InGaZnO4 in a low-density amorphous state at 4.75 g/cm³, O atom (bonded to 2 Ga and 1 Zn at 1.86 to 1.91 Å), quenched, defect-free, sample ID 3; HSE06 on r²SCAN geometries (remark: such values missed their lab check; a learned potential made the glass); ¹⁷O QCC (C_Q): 4.76 MHz